First-principles data

According to PBEsol, InRe (P6/mmm, hexagonal) has a theoretical band-gap energy of 0.00 eV. At the r2SCAN level, AuCu3O2 (P2) shows a volume of 13.9 Å³/atom. At the PBEsol level, Al$_2$InIr$_3$ (P4/mmm, tetragonal) (at the lattice parameters of Ni$_3$InAl$_2$) shows a ρ(300 K) of 4.5 μΩ·cm. At the PET-MAD-S 1.6 (machine-learned potential) level, ordered Mg$_{0.25}$Cd$_{0.5}$Zn$_{0.25}$S (P3m1, trigonal) shows a volume of 23.2 Å³/atom. At the optB88-vdW level, ordered In$_{0.6}$Ga$_{0.4}$P$_{0.8}$Sb$_{0.2}$ (R3m, rhombohedral) shows a formation enthalpy of -0.19 eV/atom. According to HSE06, ordered CaS$_{0.5}$Se$_{0.5}$ (R$\bar{3}$m, rhombohedral) (under uniaxial strain of -1.5% in the [0001] direction) has a theoretical minimum direct band gap of 4.038 eV. At the HSE03 level, CuNi$_2$Ru (P$\bar{6}$m2, hexagonal) (+1% (11$\bar{2}$0) biaxial strain, out-of-plane dimension fixed) shows a theoretical band-gap energy of 0.00 eV. According to LDA, In$_2$AlTi$_6$N$_3$ (C2/m, monoclinic) has an average DOS within approximately ±0.4 eV of the Fermi level of 0.540 states/eV per atom. According to r2SCAN, Al$_2$Cu$_3$Ni (Cmmm, orthorhombic) has a lattice parameter a of 3.818 Å, a cell parameter along the b axis of 11.15 Å, a c of 3.409 Å, a D$_{calc}$ of 6.941 g/cm3 and a mean NN distance of 2.482 Å. At the WC level, TaCo2Ga (Fm-3m) shows an average DOS within approximately ±0.2 eV of the Fermi level of 0.368 states/eV per atom, an avg. Fermi velocity v$_F$ of 3.127 10⁵ m/s, a spin polarisation of the electronic states near the Fermi level of 27.46 % and a max. atomic spin moment m$_s$ of 1.000 μB. According to PBEsol, ordered LaAgZn$_{0.5}$Hg$_{0.5}$Ga$_2$ (C222, orthorhombic) has an average DOS within approximately ±0.4 eV of the Fermi level of 0.410 states/eV per atom, a maximum zone-centre phonon frequency ω$_{max}$ of the modelled cell of 239.1 cm^-1 and a formation energy referenced to the I$\bar{4}$m2 phases of LaAgZnGa$_2$ and LaAgHgGa$_2$ of -2.801 meV atom⁻¹. According to PET-MAD-S 1.6 (machine-learned potential), B$_3$Al$_2$P$_2$Sb$_3$ (R3m, rhombohedral) has a Hill shear modulus of 61.30 GPa, a Young's modulus (Voigt–Reuss–Hill average) of 150.3 GPa, an elastic stiffness coefficient c$_{11}$ of 184.3 GPa, an elastic stiffness coefficient c$_{12}$ of 48.50 GPa, an elastic stiffness coefficient c$_{13}$ of 38.21 GPa and an elastic stiffness coefficient c$_{33}$ of 203.6 GPa. According to HSE06, Rh5Ge3 (Cmmm) has a softest optical mode frequency at q = 0 (negative if unstable) of -49.26 cm^-1. At the r2SCAN level, Ti3S3Se2Te (R3) (+3.6% uniaxial strain along [0001], other dimensions held) shows an average DOS within approximately ±0.2 eV of the Fermi level of 0.277 states/eV per atom. According to r2SCAN, RuCr$_4$ (I4/m, tetragonal) (-1% (001) biaxial strain) has an average DOS within approximately ±0.2 eV of the Fermi level of 1.055 states/eV per atom, an E(ε) − E(0) of 3.959 meV atom⁻¹ and a direction-averaged in-plane stress σ$_{ip}$ (positive for tension) of -5.517 GPa. At the HSE06 level, CdSb2 (P-3m1) shows a θ$_D$ from the mean sound velocity of 182.5 K. At the PET-OMat-S (machine-learned potential) level, HgCd$_2$BeTe$_4$ (I$\bar{4}$2m, tetragonal) shows a θ$_D$ from the mean sound velocity of 175.6 K. According to LDA, V2Al3 (C2/m) (remark: doubtful: it includes the strain energy of another functional's geometry) has a formation enthalpy of -0.22 eV/atom. According to PBEsol, TiAg$_2$F$_6$ (P$\bar{3}$1m, trigonal) has a static dielectric constant κ of 10.5. According to HISS, PbCaF$_6$ (Fm$\bar{3}$m, cubic) (pressure: 8 GPa) has a theoretical minimum direct band gap of 7.854 eV. At the rev-vdW-DF2 level, WKCsO$_2$F$_4$ (Cm, monoclinic) shows a volume of 17.6 Å³/atom. According to TASK, CuSiO$_3$ (Pmma, orthorhombic) (remark: not the ground state) has a max. atomic spin moment m$_s$ of 0.690 μB. According to optB88-vdW, Ti2Cu3Ag (P-6m2) has a volume of 14.3 Å³/atom. According to LDA, ordered AuGe$_{0.5}$Si$_{0.5}$S$_2$ (Fmm2, orthorhombic) (at the lattice parameters of Ag$_2$GeSiS$_4$) has a theoretical band-gap energy of 0.84 eV.